Computed values

An O atom (bonded to 1 Ga and 2 Zn; 3.90 Å from the defect) at an O vacancy (charge +2; the missing O was bonded to 1 In and 3 Zn; nearest metals In at 2.2 Å, Zn at 2.3 Å, Zn at 2.4 Å, Zn at 2.5 Å and Ga at 3.6 Å) in underdense amorphous InGaZnO4 of density 5.24 g/cm³ was studied in r²SCAN (remark: not checked against measurements; a learned potential made the glass; includes a lasting rearrangement of the glass; without the cell's charged background, about 0.2 eV higher per unit of positive charge; with the core hole its sign may differ), where its initial-state O 1s binding-energy shift (relative to its element's mean in the defect-free film) equals 0.00 eV and its initial-state O 1s binding-energy shift (relative to the same atom without the defect) equals 0.24 eV.